Calculated properties

According to OFR2, a substitutional Tl impurity at the Al site (site 2 of 4) in Sr3MgAl8 (space group R3m) (on 1 of 32 sublattice sites) has a density of states within about 0.4 eV of the Fermi level of 0.540 states/eV per atom.
According to optPBE-vdW, In substituting for Sn (next to 2 Ge and 2 Sn) in Sn2Ge3 (space group C2) (1 in 12) has a density of states within about 0.4 eV of the Fermi level of 0.168 states/eV per atom.
At the HSE06 level, the (11-20) HgPbO3 surface (space group R-3) (11.6 Å thick layer) (remark: doubtful: it includes the strain energy of another functional's geometry) shows a surface energy of 0.7 J/m².
According to LDA, In2Al3GaP3As3 (space group P1) (remark: doubtful: it includes the strain energy of another functional's geometry) has an energy of mixing from In2Ga4P3As3 and In2Al4P3As3 in the P1 structure of 3.529 meV/atom.
According to PBEsol, a neutral Al-on-Rh antisite defect (14-fold site) in YRh4Ga2Al (space group R-3m) (relative to the pure elements, supercell of 32 atoms) has a formation energy of 1.6 eV.
At the PET-OMat-S (machine-learned potential) level, Fe3Pt2Ni (space group C2/m) shows a bulk modulus of 180 GPa.
At the MACE-MPA-0 (machine-learned potential) level, Ti2V4Pd3 (space group Fmm2) shows a bulk modulus of 141 GPa.
According to r2SCAN+rVV10, the (110) K2MnH6 surface (space group Fm-3m) (11.4 Å thick layer) has a surface energy of 0.3 J/m².